Calculated properties

perovskite SrTiO3:Hf (1 Hf_Ti per 4 f.u.), (111) film at 0% biaxial strain, space group P1, pseudocubic axes a ≤ b ≤ c, single domain at 0 K and fixed strain by DFT (PBEsol) (remark: the same calculation in r2SCAN+rVV10 missed its lab check; for one orientation of the dopants; the cell is polar, so this may be a frozen ferroelectric's response; omits the quantum motion that keeps real SrTiO3 non-polar) => average static permittivity ⟨ε_s⟩ 87.1, out-of-plane static dielectric constant 77.9, a-axis static dielectric constant 102, static ε_r along b 108, static dielectric tensor component ε_cc 51.6
P21/c phase of HfO2, pinned to the (111) surface mesh of the polar phase at 0% biaxial strain, own lowest-energy film orientation by r²SCAN+rVV10 (remark: not checked against measurements; the monoclinic phase is strongly distorted) => tr(ε^S)/3 (static, relative) 24.3, out-of-plane static dielectric constant at constant strain, long axis about 55° and twofold axis about 55° off the film normal, the normal lying in its acute angle 20.1, orientationally averaged ε_∞ 4.55, ε_min^S (static, smallest principal value) 15.0, intermediate principal static κ at fixed strain 22.2, largest principal static dielectric constant at fixed strain 35.6
polar o-HfO2 with 3.12% of the cations replaced by Mn and 1.56% of the O sites left vacant as compensation, fully relaxed, single Hf31MnO63 SQS by DFT (PBEsol) => tr(ε^S)/3 (static, relative) 22.2, κ along the long axis a (static, fixed strain) 19.8, b-axis static k value at fixed strain 24.0, low-frequency dielectric constant along [001], the polar axis, at constant strain 22.8
Hf0.5Zr0.5O2 in the tetragonal P42/nmc phase with 37.5% titanium substitution on the cation sublattice, fully relaxed, single Ti12Hf10Zr10O64 SQS by r²SCAN+rVV10 (remark: this method missed its lab check; the tetragonal cell is distorted, and is tetragonal only on average) => tr(ε^S)/3 (static, relative) 45.6, ε_min^S (static, smallest principal value) 20.9, intermediate principal static κ at fixed strain 46.6, largest principal static dielectric constant at fixed strain 69.1
Pca21-phase Hf0.5Zr0.5O2 doped with 6.25% Gd and 6.25% Sc (cation-site basis) and containing 3.12% compensating O vacancies (O-site basis), fully relaxed, single Hf14Zr14Gd2Sc2O62 SQS by hybrid DFT (HSE06) (remark: the polar phase is strongly distorted) => tr(ε^S)/3 (static, relative) 25.7, κ along the long axis a (static, fixed strain) 20.6, b-axis static k value at fixed strain 26.0, low-frequency dielectric constant along [001], the polar axis, at constant strain 30.6
SrTiO3 in its perovskite form, (111) film clamped to the lattice of BaSnO3, space group Cc, pseudocubic axes a ≤ b ≤ c, single domain at 0 K and fixed strain by r²SCAN+rVV10 with PBEsol's Born charges and ε∞ (remark: this method missed its lab check; the cell is polar, so this may be a frozen ferroelectric's response; omits the quantum motion that keeps real SrTiO3 non-polar) => average static permittivity ⟨ε_s⟩ 45.5, out-of-plane static dielectric constant 32.6, a-axis static dielectric constant 34.0, static ε_r along b 51.1, static dielectric tensor component ε_cc 51.3
monoclinic (P21/c) ZrO2 with Y on 6.25% of the cation sites and compensating vacancies on 1.56% of the O sites, clamped to the polar phase's (111) plane at +1% biaxial strain, in its own lowest orientation, one quasi-random Zr30Y2O63 cell by DFT-LDA (remark: not checked against measurements) => tr(ε^S)/3 (static, relative) 20.4, static ε^S_33 in the film frame, long axis at ~55° and twofold axis at ~55° to the film normal, normal within the obtuse monoclinic angle 21.1, orientationally averaged ε_∞ 5.39, ε_min^S (static, smallest principal value) 18.4, intermediate principal static κ at fixed strain 20.7, largest principal static dielectric constant at fixed strain 22.0
rutile TiO2 supercell (8 formula units) containing 1 interstitial H plus 1 Gd substituting for Ti, configuration: lowest energy found, geometry: stress-free, space group: P1, axes: ideal rutile with a ≤ b, single domain, 0 K, fixed strain by DFT (PBEsol) (remark: the same calculation in r2SCAN+rVV10 missed its lab check; the cell is polar, so this may be a frozen ferroelectric's response; undoped rutile TiO2 comes out much too soft) => average static permittivity ⟨ε_s⟩ 60.9, a-axis static dielectric constant 51.6, static ε_r along b 60.7, static dielectric tensor component ε_cc 70.4
tetragonal P42/nmc Hf0.5Zr0.5O2 with Y substituting 12.5% of the cation sites and charge-compensating vacancies on 3.12% of the O sites, polar-phase (001) in-plane lattice, ε_∥ = -2%, this phase in its lowest-energy epitaxial orientation, single quasirandom Hf14Zr14Y4O62 supercell by DFT (PBEsol) (remark: the same calculation in r2SCAN+rVV10 missed its lab check; the tetragonal cell is distorted, and is tetragonal only on average) => tr(ε^S)/3 (static, relative) 32.4, zero-frequency relative permittivity along the film normal at constant strain, with the tetrad axis parallel to the normal 25.1, ε_min^S (static, smallest principal value) 25.0, intermediate principal static κ at fixed strain 34.5, largest principal static dielectric constant at fixed strain 37.6
polar o-Hf0.5Zr0.5O2 with 3.12% of the cations replaced by Ba and 1.56% of the O sites left vacant as compensation, (001) thin film under -1% biaxial strain, one quasirandom Zr16Hf15BaO63 supercell by DFT (r2SCAN) (remark: not checked against measurements) => tr(ε^S)/3 (static, relative) 23.1, out-of-plane static relative permittivity of the film, strain-clamped 25.0, orientationally averaged ε_∞ 4.86, κ along the long axis a (static, fixed strain) 20.3, b-axis static k value at fixed strain 23.8, low-frequency dielectric constant along [001], the polar axis, at constant strain 25.0
perovskite CaTiO3 with 1 substitutional Ca_Ti and 1 V_O in 8 formula units, lowest-energy config. found, stress = 0, SG P1, pseudocubic a ≤ b ≤ c, single domain, 0 K, const. strain by DFT-LDA (remark: the same calculation in r2SCAN+rVV10 missed its lab check; the cell is polar, so this may be a frozen ferroelectric's response; r2SCAN+rVV10 overestimates undoped CaTiO3's permittivity) => average static permittivity ⟨ε_s⟩ 68.2, a-axis static dielectric constant 47.0, static ε_r along b 93.2, static dielectric tensor component ε_cc 64.2
monoclinic (P21/c) HfO2 with uncompensated vacancies on 3.12% of the O sites, clamped to the polar phase's (111) plane at +2% biaxial strain, in its own lowest orientation, Hf32O62 cell by r²SCAN+rVV10 (remark: not checked against measurements) => tr(ε^S)/3 (static, relative) 18.7, static ε^S_33 in the film frame, long axis at ~55° and twofold axis at ~55° to the film normal, normal within the obtuse monoclinic angle 19.4, orientationally averaged ε_∞ 5.16, ε_min^S (static, smallest principal value) 15.7, intermediate principal static κ at fixed strain 20.0, largest principal static dielectric constant at fixed strain 20.3
tetragonal P42/nmc HfO2 with Er substituting 6.25% of the cation sites and charge-compensating vacancies on 1.56% of the O sites, polar-phase (111) in-plane lattice, ε_∥ = -2%, this phase in its lowest-energy epitaxial orientation, single quasirandom Hf30Er2O63 supercell by DFT (PBEsol) (remark: the same calculation in r2SCAN+rVV10 missed its lab check; the tetragonal cell is distorted, and is tetragonal only on average) => tr(ε^S)/3 (static, relative) 30.3, static ε_zz at fixed strain, z along the film normal and the fourfold axis at about 55° to z 27.8, ε_min^S (static, smallest principal value) 19.3, intermediate principal static κ at fixed strain 32.2, largest principal static dielectric constant at fixed strain 39.6
TiO2 (structure type: anatase), (001) film strained 50% of the way to the lattice of CaRuO3, space group I41/amd, the ideal anatase cell's axes a ≤ b, single domain at 0 K and fixed strain by DFT (PBEsol) (remark: the same calculation in r2SCAN+rVV10 missed its lab check) => average static permittivity ⟨ε_s⟩ 58.1, out-of-plane static dielectric constant 29.4, a-axis static dielectric constant 72.5, static ε_r along b 72.5, static dielectric tensor component ε_cc 29.4
polar o-ZrO2 with 6.25% of the cations replaced by Lu and 1.56% of the O sites left vacant as compensation, (001) thin film under +2% biaxial strain, one quasirandom Zr30Lu2O63 supercell by r²SCAN+rVV10 (remark: not checked against measurements) => tr(ε^S)/3 (static, relative) 27.1, out-of-plane static relative permittivity of the film, strain-clamped 29.0, orientationally averaged ε_∞ 4.97, κ along the long axis a (static, fixed strain) 22.2, b-axis static k value at fixed strain 30.2, low-frequency dielectric constant along [001], the polar axis, at constant strain 29.0
polar o-Hf0.5Zr0.5O2 with 6.25% of the cations replaced by Sr and 3.12% of the O sites left vacant as compensation, (111) thin film under +2% biaxial strain, one quasirandom Hf15Zr15Sr2O62 supercell by DFT (PBEsol) (remark: not checked against measurements; the polar phase is strongly distorted; linear only in small fields; the atoms moved further after the cell was relaxed, which leaves some stress) => tr(ε^S)/3 (static, relative) 31.1, out-of-plane static relative permittivity of the film, strain-clamped 30.8, κ along the long axis a (static, fixed strain) 24.6, b-axis static k value at fixed strain 30.1, low-frequency dielectric constant along [001], the polar axis, at constant strain 38.5
tetragonal P42/nmc HfO2 with Al substituting 6.25% of the cation sites and charge-compensating vacancies on 1.56% of the O sites, polar-phase (111) in-plane lattice, ε_∥ = +1%, this phase in its lowest-energy epitaxial orientation, single quasirandom Hf30Al2O63 supercell by r²SCAN+rVV10 (remark: this method missed its lab check; the tetragonal cell is distorted, and is tetragonal only on average) => tr(ε^S)/3 (static, relative) 31.1, static ε_zz at fixed strain, z along the film normal and the fourfold axis at about 55° to z 28.9, ε_min^S (static, smallest principal value) 20.1, intermediate principal static κ at fixed strain 33.7, largest principal static dielectric constant at fixed strain 39.4
cation-codoped polar orthorhombic ZrO2 containing La (6.25% of cation sites) and W (3.12% of cation sites), fully relaxed, single Zr29La2WO64 SQS by hybrid DFT (HSE06) => tr(ε^S)/3 (static, relative) 27.6, κ along the long axis a (static, fixed strain) 22.4, b-axis static k value at fixed strain 30.0, low-frequency dielectric constant along [001], the polar axis, at constant strain 30.3
polar orthorhombic (Pca21) ZrO2 with Sc on 3.12% of the cation sites and Nb on 3.12% of the cation sites, stress-free, one quasi-random Zr30ScNbO64 cell by r²SCAN+rVV10 => tr(ε^S)/3 (static, relative) 25.5, κ along the long axis a (static, fixed strain) 21.8, b-axis static k value at fixed strain 27.3, low-frequency dielectric constant along [001], the polar axis, at constant strain 27.3
tetragonal P42/nmc HfO2 with Fe substituting 12.5% of the cation sites and charge-compensating vacancies on 3.12% of the O sites, fully relaxed, single Hf28Fe4O62 SQS by DFT-LDA (remark: the same calculation in r2SCAN+rVV10 missed its lab check; the tetragonal cell is distorted, and is tetragonal only on average; the gap is narrow, which makes responses unsure) => tr(ε^S)/3 (static, relative) 26.3, ε_min^S (static, smallest principal value) 22.9, intermediate principal static κ at fixed strain 26.2, largest principal static dielectric constant at fixed strain 29.7
polar orthorhombic (Pca21) ZrO2 with Y on 6.25% of the cation sites and Nb on 6.25% of the cation sites, (001) film at 0% biaxial strain, one quasi-random Zr28Y2Nb2O64 cell by r²SCAN+rVV10 (remark: not checked against measurements) => tr(ε^S)/3 (static, relative) 26.1, out-of-plane static relative permittivity of the film, strain-clamped 28.0, orientationally averaged ε_∞ 5.09, κ along the long axis a (static, fixed strain) 22.1, b-axis static k value at fixed strain 28.1, low-frequency dielectric constant along [001], the polar axis, at constant strain 28.0
cation-codoped polar orthorhombic ZrO2 containing Si (6.25% of cation sites) and Ce (6.25% of cation sites), fully relaxed, single Zr28Si2Ce2O64 SQS by DFT (PBEsol) => tr(ε^S)/3 (static, relative) 29.8, κ along the long axis a (static, fixed strain) 25.1, b-axis static k value at fixed strain 32.5, low-frequency dielectric constant along [001], the polar axis, at constant strain 31.7
polar orthorhombic (Pca21) HfO2 with Si on 6.25% of the cation sites, (001) film at -2% biaxial strain, one quasi-random Hf30Si2O64 cell by DFT (PBEsol) (remark: not checked against measurements) => tr(ε^S)/3 (static, relative) 24.5, out-of-plane static relative permittivity of the film, strain-clamped 28.8, orientationally averaged ε_∞ 5.08, κ along the long axis a (static, fixed strain) 19.3, b-axis static k value at fixed strain 25.4, low-frequency dielectric constant along [001], the polar axis, at constant strain 28.8
tetragonal (P42/nmc) HfO2 with Y on 6.25% of the cation sites and compensating vacancies on 1.56% of the O sites, clamped to the polar phase's (111) plane at -3% biaxial strain, in its own lowest orientation, one quasi-random Hf30Y2O63 cell by DFT-LDA (remark: the same calculation in r2SCAN+rVV10 missed its lab check; the tetragonal cell is distorted, and is tetragonal only on average) => tr(ε^S)/3 (static, relative) 23.6, static ε_zz at fixed strain, z along the film normal and the fourfold axis at about 55° to z 25.1, ε_min^S (static, smallest principal value) 16.7, intermediate principal static κ at fixed strain 24.9, largest principal static dielectric constant at fixed strain 29.1